First-principles data

| compound | symmetry | case | functional | result |
|---|---|---|---|---|
| arsenopyrite-type RuSbS | - | - | HSE06 with spin-orbit coupling where it matters, at 300 K | valence-band DOS effective mass md* from HSE06 1.12 m_0 |
| yttrium hafnium nitride (YHf2N3) | C2/m, monoclinic | (1 0 -1) surface | DFT (r2SCAN) | r2SCAN-calculated energy of nondissociative adsorption of CH4 -0.15 eV |
| Zr4Si3Sb5 | P-4m2, tetragonal | - | DFT (r2SCAN) | magnetic moment 0.00 μB/atom |
| lanthanum rhodium germanide (LaRhGe2) | Cmcm, orthorhombic | - | DFT (r2SCAN) | magnetic moment 0.00 μB/atom |
| Ba3Te2O9 | P63/mmc, hexagonal | - | DFT (r2SCAN) | magnetic moment 0.00 μB/atom |
| niobium nickel silicide (Nb4Ni4Si7) | I4/mmm, tetragonal | (3 2 1) surface, no spin | DFT (r2SCAN) | work function Φ 4.38 eV |
| silver mercury selenide (Ag2HgSe2) | P21/c, monoclinic | - | r2SCAN+rVV10 | cell volume per atom 22.5 Å³/atom |
| La2Ni4Ge3As | P4mm, tetragonal | - | DFT (r2SCAN) | E_surf for the lowest-energy termination of the most easily formed face 1.37 J m-2 |